## Cu3Pd4Pt (No. 47)
r²SCAN+SOC results
density of electronic states g(E) within roughly 0.2 eV on either side of the Fermi level: 0.774 states/eV per atom

## GaAl4N2P3 (R3m), +1.6% biaxial strain in the (10-10) plane, other dimensions held
PET-MAD-S 1.6 (machine-learned potential) results
strain energy: 6.849 meV atom⁻¹
avg. in-plane stress (+ = tension): 4.038 GPa

## Zr2O (P-3m1)
PBEsol results
bulk modulus B: 174 GPa

## CuInSe2 (No. 166)
LDA results
density of electronic states g(E) within roughly 0.4 eV on either side of the Fermi level: 0.441 states/eV per atom

## GeNa2SnZn2 (No. 187)
PBEsol results
density of electronic states g(E) within roughly 0.2 eV on either side of the Fermi level: 0.299 states/eV per atom

## C6H4F8N2O6 (P-1)
rVV10 results
remark: doubtful
conduction-band effective mass: 7.71 mₑ

## Cu2FeGa3 (No. 123)
r²SCAN results
C33: 187.4 GPa
C44: 76.60 GPa
Poisson's ratio from the Hill-averaged bulk and shear moduli: 0.320
polycrystalline longitudinal sound velocity: 5.111 km s⁻¹
transverse acoustic velocity v_T in polycrystalline form: 2.631 km s⁻¹
Debye temperature Θ_D from the average sound velocity: 376.6 K

## S3Ti2 (No. 148), [11-20] axis strained uniaxially by -1.5%
r²SCAN+D3(BJ)-ATM results
mean atomic volume: 17.3 A^3/atom

## LaNi4Si (Cmmm)
r²SCAN results
reflectivity R(λ = 589 nm): 59.14 %
RI at 589 nm: 2.445
589 nm extinction coefficient: 3.474
RI at 193 nm: 1.476
193 nm extinction coefficient: 1.855

## C26H34N4 (P-1), at 2 GPa
r²SCAN+D3(BJ) results
hole effective mass (harmonic mean over directions): 1.254 mₑ

## SmCoSi (P4/nmm)
mBEEF results
density of electronic states g(E) within roughly 0.2 eV on either side of the Fermi level: 1.763 states/eV per atom
degree of spin polarisation around E_F: 73.01 %
largest local spin magnetic moment μ_spin: 5.621 μ_B

## CaCu2Se2 (P-3m1)
SevenNet-0 (machine-learned potential) results
Hill shear modulus: 13.01 GPa
polycrystalline Young's modulus (Hill): 36.42 GPa
C11: 88.52 GPa
C12: 47.53 GPa
C13: 43.37 GPa
C33: 98.23 GPa

## Hf2O7Ti2 (No. 12)
LDA results
density of electronic states g(E) within roughly 0.4 eV on either side of the Fermi level: 0.506 states/eV per atom
degree of spin polarisation around E_F: 83.97 %
largest local spin magnetic moment μ_spin: 0.767 μ_B

## Co8NbTaW2 (No. 156)
r²SCAN results
a-axis lattice constant: 4.673 Å
cell length c: 7.633 Å
crystal density: 12.80 g cm⁻³
average nearest-neighbor distance ⟨d_NN⟩: 2.455 Å

## ordered Mg0.75Zn0.25O (No. 47)
rigid-ion Morse (force field) results
mean atomic volume: 9.4 A^3/atom

## FeZn6 (No. 225), FM spin arrangement
AM05 results
remark: doubtful: it includes the strain energy of another functional's geometry
ΔE_f: -0.01 eV per atom